[PET-OMat-S+D3(BJ) (machine-learned potential)] Al3 As7 Ga3 In1 [R3m], -1.5% biaxial strain in the (0001) plane: energy relative to the unstrained cell = 5.022 meV/atom, mean in-plane stress, positive in tension = -2.301 GPa